Calculated properties

## Ru$_{2}$CuOI$_{6}$ (space group P2/m, monoclinic)
r2SCAN+rVV10 results
remark: the magnetic order is undecided
total magnetic moment per atom: 0.08 μB per atom

## ScRuSn2 (space group Pnma)
r²SCAN results
V/N: 20.4 Å3/atom

## Ga$_{5}$Ge$_{3}$ (space group C2, monoclinic)
r²SCAN results
crystallographic density D$_{x}$: 5.57 g/cm3
formation energy ΔE$_{cp}$ relative to the most competing phases: 67 meV per atom
cohesive energy: 3.16 eV/atom
density of states at the Fermi level: 0.22 per eV per atom

## BeMn$_{2}$ (space group I4/mcm, tetragonal), (103) face
r²SCAN results
vacuum work function: 4.02 eV

## ScFeGeSe$_{5}$ (space group Cmce, orthorhombic)
r2SCAN+rVV10 results
total magnetic moment per atom: 0.00 μB per atom

## NiCuF$_{6}$ (space group P-1, triclinic)
r2SCAN+U results
V/N: 10.8 Å3/atom

## Ti$_{2}$MnNiN$_{4}$ (space group P4/mmm, tetragonal)
PET-OMat, harmonic, on a structure that the potential relaxed and DFT didn't results
wavenumber of the lowest-lying q = 0 optical phonon computed with an ML potential (negative for an unstable mode): -47 cm-1
highest zone-centre mode wavenumber from an ML force field neglecting LO/TO splitting: 553 cm-1
minimum phonon frequency over cell-doubling q-points with a machine-learned interatomic potential (negative values denote imaginary frequencies): 26 cm-1
imaginary soft-mode frequency from an ML potential (most negative value, 0 if none): -47 cm-1
highest phonon frequency from a machine-learned interatomic potential: 640 cm-1

## Pd$_{2}$Na (space group Fd-3m, cubic)
r²SCAN results
total magnetic moment per atom: 0.00 μB per atom